Computed values

| Compound | Symmetry | Case | Method | Remark | Result |
|---|---|---|---|---|---|
| Ba2CaTeO6 | Fm-3m | Ca on Te's site | r2SCAN with HSE06 band edges | further charges may be stable | ZPL (e⁻ capture at q = -3) 2.55 eV; Franck-Condon shift d_FC for capture of an electron by a center of charge -3 0.77 eV; average vibrational quantum for electron capture by a centre of charge -3 46 meV; lower limit of the Huang-Rhys parameter for electron capture at q = -3 16.6; classical energy barrier to non-radiative electron capture by the defect in charge state -3 1.02 eV; peak emission energy E_em for electron capture at charge -3 (if radiative) 1.78 eV |
| magnesium dimolybdate | No. 14 | Mg–Mo exchange defect, charge: 0 | r2SCAN | - | formation energy of a close antisite pair 4.91 eV |
| TaRuAs(110) surface | No. 216 | outermost layer TaRuAs, subsurface TaRuAs | r2SCAN | - | WF 4.08 eV |
| Ba6SrZr(BO3)6(10-11) surface | No. 148 | outermost layer BO, subsurface SrO2, from the bulk band edges | r2SCAN | - | ionization potential (IP) 6.15 eV |
| m-zirconia | - | pair made of a germanium substitutional on zirconium and a gallium substitutional on zirconium | PBE0 | - | E_bind for Ga_{Zr}^{0} + Ge_{Zr}^{0} → (Ga_{Zr}-Ge_{Zr})^{0} (energy cost of separating the pair) 0.43 eV; E_bind for Ga_{Zr}^{-} + Ge_{Zr}^{0} → (Ga_{Zr}-Ge_{Zr})^{-} (energy cost of separating the pair) 0.34 eV; E_bind for Ga_{Zr}^{-} + Ge_{Zr}^{2-} → (Ga_{Zr}-Ge_{Zr})^{3-} (energy cost of separating the pair) -0.01 eV |
| B-Ta2O5 | C2/c | Pt on Ta's site | DD-RSH-CAM | further charges may be stable | ZPL (e⁻ capture at q = 0) 3.39 eV; Franck-Condon shift d_FC for capture of an electron by a center of charge 0 1.47 eV; average vibrational quantum for electron capture by a centre of charge 0 48 meV; lower limit of the Huang-Rhys parameter for electron capture at q = 0 30.4; classical energy barrier to non-radiative electron capture by the defect in charge state 0 0.62 eV; peak emission energy E_em for electron capture at charge 0 (if radiative) 1.91 eV |
| Tb3Cu3Sb4 | No. 220 | zirconium substitutional on terbium | HSE06 | further charges may be stable; 4f levels left out | (+/0) defect level above the top of the valence band 0.58 eV; (+/0) defect level below the bottom of the conduction band 0.00 eV |
| cubic cadmium selenide | No. 216 | indium substitutional on cadmium, in the growth environment that most promotes this defect | r2SCAN+rVV10 with HSE06 band edges | - | formation energy at the VBM for charge state +1 -1.24 eV; formation energy at the VBM for charge state 0 0.26 eV |
| Y2OS2 | No. 14 | magnesium substitutional on yttrium, Wyckoff site 4e at 0.08, 0.14, 0.32, growth conditions giving the lowest defect formation energy | r2SCAN with HSE06 band edges | further charges may be stable | formation energy (E_F = E_g/2) 0.54 eV |
| MgFe2(PO4)2 | No. 1 | neutral oxygen-site vacancy, 1a site (0.81, 0.37, 0.38), O-rich conditions | r2SCAN+U | - | ΔM_net 0.0 μ_B |
| disilicon dinitride oxide | No. 36 | pair made of an oxygen antisite on the nitrogen site and an aluminum substitutional on silicon | HSE06 | the host may rearrange around Al_Si–O_N(-2) | total magnetic moment in charge state -2 0 μ_B |
| In3AlSb4 | No. 121 | magnesium substitutional on aluminum | r2SCAN+rVV10 with HSE06 band edges | - | (0/-) defect level above the top of the valence band 0.02 eV; (0/-) defect level below the bottom of the conduction band 0.81 eV |
| NiNb2O6 | P42/mnm | (110) surface, ending in 2 O over O, from the bulk band edges | HSE06 | - | ionization potential (IP) 8.43 eV |
| HgInSI | P3m1 | - | r2SCAN+rVV10 | - | exfoliation energy 14.7 meV/Å²; E_exf per atom 51 meV atom⁻¹; interlayer binding energy for an energetically more favourable stacking 15.0 meV/Å²; electrostatic potential step across the monolayer 0.03 eV |
| paraelectric hexagonal YMnO3 | P63/mmc | (11-20) surface, ending in YMnO3 over YMnO3, from the bulk band edges | r2SCAN+U | - | E_vac − E_CBM 3.57 eV |
| GaAl3N4 | No. 6 | holmium substitutional on gallium | r2SCAN with HSE06 band edges | - | PL band width W(300 K) for electron capture by the +1 state 0.50 eV |